{"formula": "alpha-quartz SiO2", "case": "Zr substitutional on Si next to an O vacancy", "xc": "HSE06", "remark": "shallow levels aren't counted", "min. stable charge state [e]": -1}